Simulation summary

compound; space group; functional; in-plane conduction-band effective mass [mₑ]; n-type DOS effective mass [mₑ]; conduction band effective density of states Nc at room temperature [per cm³]; energy of the next conduction band above the lowest one [eV]; hole eff. mass [mₑ]; in-plane effective mass of holes [mₑ]
C2H6MgO6; Pbca; r2SCAN+rVV10; 5.4; 5.1; 2.9e+20; 0.00; 5.6; 4.0